{"compound": "tetragonal ZnAl2SnP4", "space_group": "I-42m", "system": "on the lattice of ZnAl2SnAs4", "method": "PBEsol", "lowest q = 0 optical phonon frequency ν_opt (minus sign if imaginary) [1/cm]": 97.60}
{"compound": "SiGeCl4", "space_group": "Pmn21", "system": "+3% biaxial strain in the (100) plane, other dimensions held", "method": "r2SCAN+D3(BJ)", "remark": "without LO-TO splitting", "ω_max(Γ) [1/cm]": 606}
{"compound": "trigonal GaAlSeS", "space_group": "P3m1", "system": "-3% biaxial strain in the (0001) plane", "method": "HSE06+D3(BJ)", "calculated band gap [eV]": 2.1}
{"compound": "SrIrO3", "space_group": "Imma", "method": "r2SCAN", "lowest q = 0 optical phonon frequency ν_opt (minus sign if imaginary) [1/cm]": 86.27}
{"compound": "hexagonal Re2MoS4Se2", "space_group": "P-6m2", "method": "HSEsol", "magnetization M [μB/atom]": 0.1}
{"compound": "Cs2MnI5Br", "space_group": "I4mm", "method": "PBEsol", "mean atomic volume [Å³ per atom]": 38}
{"compound": "monoclinic TiMo2CN2", "space_group": "Cm", "method": "SevenNet-l3i5 (machine-learned potential)", "GH [GPa]": 121.5, "isotropic Young's modulus in the Voigt–Reuss–Hill (VRH) scheme [GPa]": 315.6, "VRH Poisson's ratio": 0.298, "aggregate compressional wave velocity VP [km s⁻¹]": 7.475, "polycrystalline shear wave velocity [km s⁻¹]": 4.007, "elastic-constant Debye temperature TD [K]": 613.7}
{"compound": "rhombohedral MgHg3SeTe3", "space_group": "R3m", "method": "HSE06", "calculated minimum direct band gap [eV]": 0.704}
{"compound": "rhombohedral BaTiF6", "space_group": "R-3m", "system": "+2.4% uniaxial strain along [11-20], other dimensions held", "method": "HSE06", "calculated minimum direct band gap [eV]": 6.843}
{"compound": "hexagonal HfNbCSb", "space_group": "P63mc", "method": "PET-OMat-S (machine-learned potential)", "mean atomic volume [Å³ per atom]": 17}
{"compound": "tetragonal Cd4SSeTe2", "space_group": "P-42m", "method": "HSE06", "calculated band gap [eV]": 1.3}
{"compound": "Li2CaGeSe2S2", "space_group": "Fmm2", "method": "PBEsol", "static dielectric constant ε0": 14}
{"compound": "orthorhombic MoRh2Zn", "space_group": "Pmmm", "method": "r2SCAN+SOC", "formation energy from the elements [eV/atom]": -0.3}
{"compound": "tetragonal Au4Li", "space_group": "I4/mmm", "method": "r2SCAN", "ρ0 × λ (∥ c) [10⁻¹⁶ Ω m²]": 15.88}
{"compound": "cubic ScZrRhCu", "space_group": "F-43m", "system": "at 3 GPa", "method": "r2SCAN+D3(BJ)-ATM", "near-Fermi-level density of states (DOS, window half-width ≈ 0.2 eV) [states/eV per atom]": 0.674, "Fermi-surface average of vF [10⁵ m/s]": 4.309}
{"compound": "tetragonal ZrGa2Al", "space_group": "P4/mmm", "method": "LDA", "remark": "without LO-TO splitting", "ω_max(Γ) [1/cm]": 300}
{"compound": "tetragonal ordered Zr0.75Hf0.25O2", "space_group": "I-42m", "method": "PBEsol", "remark": "without LO-TO splitting", "ω_max(Γ) [1/cm]": 691}
{"compound": "hexagonal AuAl", "space_group": "P63/mmc", "method": "LAK", "mean atomic volume [Å³ per atom]": 19}
{"compound": "tetragonal Ag9Li", "space_group": "P4/mmm", "method": "SOGGA", "mean atomic volume [Å³ per atom]": 16}
{"compound": "monoclinic Zn6Te5S", "space_group": "Cm", "system": "+2% biaxial strain in the (001) plane", "method": "rVV10", "mean atomic volume [Å³ per atom]": 28}
{"compound": "tetragonal TiIr2Au", "space_group": "P4/mmm", "method": "PET-OMAD-S (machine-learned potential)", "GH [GPa]": 142.8, "isotropic Young's modulus in the Voigt–Reuss–Hill (VRH) scheme [GPa]": 361.3, "elastic constant C11 [GPa]": 402.0, "elastic constant C12 [GPa]": 175.3, "elastic constant C13 [GPa]": 189.6, "elastic constant C33 [GPa]": 394.4}
{"compound": "AlB3N4", "space_group": "P-43m", "method": "PET-OMAD-S (machine-learned potential)", "mean atomic volume [Å³ per atom]": 7}
{"compound": "monoclinic Ca2RhPdZn", "space_group": "Cm", "method": "HSEsol", "calculated band gap [eV]": 0.0}
{"compound": "cubic La2Rh", "space_group": "Fm-3m", "method": "PBEsol", "near-Fermi-level density of states (DOS, window half-width ≈ 0.2 eV) [states/eV per atom]": 1.041, "Fermi-surface average of vF [10⁵ m/s]": 4.219, "elastic constant C11 [GPa]": 109.6, "elastic constant C12 [GPa]": 37.89, "elastic constant C44 [GPa]": -6.05}